First-principles data

| compound | symmetry | theory | maximum long-time d-shell magnetic moment in the paramagnetic phase [μB] | largest equal-time local magnetic moment of any d shell [μB] | ratio of the quasiparticle effective mass to the band mass |
|---|---|---|---|---|---|
| Ga$_3$RuMg$_2$ | R$\bar{3}$m, #166 | PBEsol+DMFT | 0.090 | 1.384 | 1.079 |
| NbZrSb | I4/mmm, #139 | PBEsol+DMFT | 0.091 | 1.697 | 1.053 |
| CuMoHf | P4/nmm, #129 | PBEsol+DMFT | 0.051 | 1.738 | 1.031 |
| Sn$_2$Rh | I4/mcm, #140 | PBEsol+DMFT | 0.052 | 1.156 | 1.060 |